First-principles data

Ca2PbHfO6 in P2_1/c by DFT (PBEsol) -> volume 13.0 Å³/atom
Al2Si8C9O in P2_1 by r2SCAN+rVV10 -> volume 10.5 Å³/atom
Na2AlSi3ON5 in Pc by r2SCAN meta-GGA -> volume 10.8 Å³/atom
Fe6Si2H in Fm-3m by r2SCAN meta-GGA -> volume 10.6 Å³/atom
Zr2W3Al in Amm2 by r2SCAN meta-GGA -> volume 18.3 Å³/atom
Sc3AlO2 in P6_3/mmc by DFT (PBEsol) -> volume 13.8 Å³/atom
LuTc2SiC in Immm by r2SCAN meta-GGA -> volume 14.8 Å³/atom
Ho2PtAl3 in P6_3/mmc by r2SCAN meta-GGA -> volume 18.9 Å³/atom
Mg5Al2Te8 in I-4m2 by r2SCAN+rVV10 -> volume 32.8 Å³/atom
TiTaC in Imma by r2SCAN meta-GGA -> volume 13.4 Å³/atom
Ca2PbTiO6 in R3 by r2SCAN meta-GGA -> volume 13.2 Å³/atom
PbTi3O7 in P2_1/m by r2SCAN meta-GGA -> volume 12.2 Å³/atom